First-principles data

1. triclinic (PHI$_{3}$)(PO$_{2}$I$_{2}$) (P1), element: I: r2SCAN meta-GGA field gradient Vzz at I 130.04 10²¹ V/m², asymmetry η of the gradient at I 0.03, quadrupole coupling of ¹²⁷I 2163.3 MHz, frequency of ¹²⁷I's highest NQR line 648.8 MHz
2. AgAu4I5 (P-421m), element: I: r²SCAN+rVV10 field gradient Vzz at I -57.97 10²¹ V/m², asymmetry η of the gradient at I 0.70, quadrupole coupling of ¹²⁷I 964.3 MHz, frequency of ¹²⁷I's highest NQR line 268.3 MHz